First-principles data

With rev-vdW-DF2, we obtain for an ordered monolayer of the phosphonic acid C12H11O3P (R-PO(OH)2 → RPO3H* + ½ H2, R = biphenyl-4-yl) on pristine RuAl(110) (3.19 molecules per nm², 2 per cell) (remark: this kind of calculation missed its lab check; r2SCAN+rVV10's magnetism here may be an artefact; such changes were mostly too negative) a work function shift relative to the uncoated surface of -1.68 eV.
Calculations on an ordered monolayer of the carboxylic acid C8H8O2 (R-COOH → RCOO* + H*, R = benzyl, H* on a surface anion) on bare m-HfO2(001) surface (3.79 molecules per nm², 2 per cell) with BEEF-vdW on rev-vdW-DF2 geometries (remark: this kind of calculation missed its lab check; such changes were mostly too negative; the surface may rebuild to a lower form; includes a rearrangement of the surface) yield a work function shift relative to the uncoated surface, from the vacuum potential step in the absence of band bending of -1.57 eV.